Computed values

Compound, Symmetry, Theory, Result
TiPdPb, F-43m, TASK, electron band mass 1.06 m_e
RhPt₂Zn, "P4/mmm, No. 123", r²SCAN, formation energy -0.3 eV/atom
Sr2SF2, P-3m1, PBEsol, calculated electronic band gap 3.5 eV
ordered Mg₀.₅Hg₀.₅S₀.₅Se₀.₂₅Te₀.₂₅, "Cm, No. 8", HISS, average volume per atom 27 A^3/atom